orthorhombic Al5Ge (#65), F_i by DFT (r2SCAN) → volume that one added F atom takes up 16.1 Å³, change of the cell's net moment with one F atom added 0.00 μB
triclinic Pt2Ni13 (#2), F_i by DFT (r2SCAN) → volume that one added F atom takes up 6.6 Å³, change of the cell's net moment with one F atom added 0.69 μB
InAlO2 (R-3m), interstitial F by DFT (r2SCAN) (remark: with one O atom pushed out of its site) → volume that one added F atom takes up 17.9 Å³
hexagonal Al3Zr3C5 (#194), F_i by DFT (PBEsol) → volume that one added F atom takes up 7.5 Å³, change of the cell's net moment with one F atom added 0.00 μB
triclinic CuGe12Si16P3 (#1), F_i by DFT (r2SCAN) → volume that one added F atom takes up 7.1 Å³, change of the cell's net moment with one F atom added 0.00 μB
rhombohedral ordered ZnTe0.5Se0.5 (#160), F_i by r2SCAN+rVV10 → volume that one added F atom takes up 1.1 Å³, change of the cell's net moment with one F atom added 0.00 μB